First-principles data

FeSc2CrN4 (C2), element: Fe by r2SCAN+U+V -> mean U by linear response in r2SCAN 5.24 eV, mean V to the ligands by linear response in r2SCAN 0.63 eV
CuMn2F6 (P2), element: Cu by r2SCAN+U+V -> mean U by linear response in r2SCAN 6.41 eV, mean V to the ligands by linear response in r2SCAN 1.18 eV
MoClF2 (I41/amd), element: Mo by r2SCAN+U+V -> mean U by linear response in r2SCAN 4.02 eV, mean V to the ligands by linear response in r2SCAN 1.07 eV
Li<sub>2</sub>MnN<sub>2</sub> (#82), element: Mn by r2SCAN+U+V -> mean U by linear response in r2SCAN 6.61 eV, mean V to the ligands by linear response in r2SCAN 1.14 eV
RbCu<sub>2</sub>TaO<sub>5</sub> (#123), element: Cu by r2SCAN+U+V -> mean U by linear response in r2SCAN 7.31 eV, mean V to the ligands by linear response in r2SCAN 1.13 eV